| compound | case | method | remark | result |
|---|---|---|---|---|
| amorphous InGaZnO₄ with a low mass density of 5.53 g cm⁻³ | O atom (neighbours Ga at 1.86 Å (which has 5 O), Zn at 2.08 Å (5 O), In at 2.25 Å (5 O); 3.36 Å from the defect) at an O vacancy holding one H (charge -1; as H on metal; the missing O was bonded to 3 In and 1 Ga; nearest metals Zn at 1.4 Å, In at 1.8 Å, In at 2.3 Å, Ga at 3.0 Å and Ga at 3.5 Å) | r2SCAN | such values missed their lab check; a learned potential made the glass; metals trap two of the electrons, and in HSE06 such forms are almost never as stable as charge +1; includes a lasting rearrangement of the glass | ¹⁷O QCC (C_Q) 5.08 MHz; electric field gradient asymmetry parameter 0.78 |
| amorphous 2:1:1 indium-gallium-zinc oxide | O atom (bonded to 3 In at 2.05 to 2.11 Å), undefected host, quenched structure no. 3 | r2SCAN | such values missed their lab check; a learned potential made the glass | ¹⁷O QCC (C_Q) 5.31 MHz; electric field gradient asymmetry parameter 0.42 |
| amorphous 1:4:1 indium-gallium-zinc oxide | O atom (bonded to 2 Ga and 1 Zn; 3.15 Å from the defect) at an O vacancy holding two H (charge +2; as one H on metal and a hydroxyl; the missing O was bonded to 3 Ga; nearest metals Ga at 1.8 Å, Ga at 2.4 Å, Ga at 2.8 Å, Ga at 2.9 Å and Ga at 3.1 Å) | r2SCAN | such values missed their lab check; a learned potential made the glass; the sign means little, as η is near 1 | ¹⁷O QCC (C_Q) 4.97 MHz; electric field gradient asymmetry parameter 0.95 |
| amorphous 4:1:1 indium-gallium-zinc oxide | O atom (bonded to 3 In and 1 Zn; 3.28 Å from the defect) at interstitial H (charge +1; as a hydroxyl; nearest metals In at 2.6 Å, Zn at 2.6 Å, In at 2.7 Å, In at 2.8 Å and Ga at 3.2 Å) | HSE06 on r²SCAN geometries | such values missed their lab check; a learned potential made the glass | ¹⁷O QCC (C_Q) 2.03 MHz |
| gallium zinc oxide (amorphous, 1 Ga per 1 Zn) | O atom (bonded to 2 Ga and 1 Zn; 2.95 Å from the defect) at an O vacancy holding one H (charge +1; as H on metal; the missing O was bonded to 2 Ga and 2 Zn; nearest metals Zn at 1.6 Å, Zn at 1.9 Å, Ga at 3.1 Å, Zn at 3.1 Å and Ga at 3.2 Å) | LAK on r²SCAN geometries | such values missed their lab check; a learned potential made the glass; includes a lasting rearrangement of the glass | ¹⁷O QCC (C_Q) 5.62 MHz |